Task: estimate the DFT-r2SCAN result for Cr at the Ir(111)/α-quartz SiO₂(0001) coincidence interface with O-terminated SiO₂ (substituting for Ir 0.7 Å from the interface plane, one solute atom per 0.83 nm², matched at 13:4 surface cells, rotated by 13.9°, SiO2 strained by -0.4% and -0.4%) (remark: not checked against measurements; an idealized interface, with no sites tried inside the SiO2; the partner has distorted).
Answer: segregation energy ΔE_seg from a bulk Ir substitutional site (negative if bound) -1.42 eV

Task: estimate the DD-RSH-CAM result for Re_Zr in Pb₂ZrTiO₆ [R3m] (remark: a further charge may be stable).
Answer: maximum stable charge state, q_max 3 e and q_min (lowest stable charge state) -2 e

Task: estimate the r2SCAN+rVV10 result for the reaction As-As + HF → As-F + H-As of one molecule with one As-As bond in amorphous As2Se3 (at one 2.57 Å bond picked for a low product, with the attacked As bonded to 2 Se and 1 As, and the leaving As to 2 Se and 1 As at angles of 97° and 98° to the bond) (remark: a learned potential made the glass).
Answer: calculated HOMO–LUMO gap at Γ of the initial molecule-free cell 1.42 eV, calculated Γ-point electronic gap of the cell in the initial state (molecule in place, not yet reacted) 1.43 eV and calculated Eg (supercell, Γ, product state) 1.44 eV

Q: What does r2SCAN on HSE06 geometries give for Ga on As's site next to a vacancy of As in zinc-blende GaAs [F-43m] (charge 0, spin 1/2, about C1 symmetry, nucleus: Ga with 1 Ga at 2.41 Å and 3 As at 2.45 to 2.50 Å, 2.41 Å from the atom with the most spin)?
A: The integrated spin magnetization in the atom's Voronoi volume is 0.019 electrons.

Q: What does rev-vdW-DF2//r2SCAN+rVV10 give for the reaction N-Al(NH2)(OiPr)* + NH3 → N-Al(NH2)2* + iPrOH (co-reactant's ligand exchange; following N-H* + AlMe2(OiPr) → N-AlMe(OiPr)* + CH4 and then N-AlMe(OiPr)* + NH3 → N-Al(NH2)(OiPr)* + CH4; the grafted Al is bonded to one N and two NH2 of the surface) on β-Si₃N₄(0001) with respective NH₂ and NH surface densities of 6.0 and 6.0 nm⁻² (1.50 nm² cell) (remark: r2SCAN+rVV10 missed its lab check on barriers)?
A: The ΔE‡ relative to separated reactants is 1.02 eV and the reverse activation barrier Ea,r with respect to the adsorbed products is 0.82 eV.

Task: estimate the r2SCAN with HSE06 band edges result for Ptᵢ in alpha-quartz GeO₂ [P3₁21] (remark: a lower state may be missing; spin-orbit coupling matters here, and is left out; less sure for a partly filled d or f shell; an unsure finite-size correction; a charge may not be stable; the host's gap may be too narrow).
Answer: (2+/+) level relative to the valence band maximum 2.87 eV and (2+/+) level's depth below the conduction band minimum 2.62 eV

Q: What does HSE06 on r2SCAN geometries give for an In atom (neighbours O at 2.07, 2.10, 2.12 and 2.20 Å; nearest metal In at 3.13 Å; 2.05 Å from the defect) with the most spin in its sphere at an O vacancy with one H 3.6 Å away (charge 0; as H on metal; the missing O was bonded to 1 In, 1 Ga and 1 Zn; the metals nearest to the vacant site are In at 1.9 Å, In at 2.0 Å, In at 2.1 Å, In at 3.3 Å and In at 3.8 Å) in amorphous InGaZnO_x (In/Ga/Zn molar ratio 2/1/2) (remark: not checked against measurements; a learned potential made the glass; this method's Ga and In couplings were 30 to 70% too small in two measured radicals; the isotropic part lacks core polarization; this form is never the stable one in HSE06)?
A: The isotropic hyperfine constant A_iso of ¹¹⁵In is 2023 MHz, the ¹¹⁵In hyperfine coupling tensor principal component (smallest in magnitude) is 1967 MHz, the ¹¹⁵In HFCC (intermediate-magnitude principal component) is 1970 MHz and the ¹¹⁵In HFCC (largest-magnitude principal component) is 2133 MHz.

Task: estimate the r2SCAN on r2SCAN+rVV10 geometries result for a Cl atom (bonded to Al, and to Ru of the surface; one of 2 alike) of intact adsorbed AlMeCl2 on Ru(0001), with a quarter layer of O in hcp hollows (2×2) (coverage 0.99 per nm²).
Answer: atoms-in-molecules (AIM) charge on Cl in the ground state -0.72 e, final-state Bader charge of Cl, including the core-hole charge -0.08 e and extra electrons in the adsorbate's Bader volumes with the core hole relative to the ground state (overestimate of charge transfer) 0.37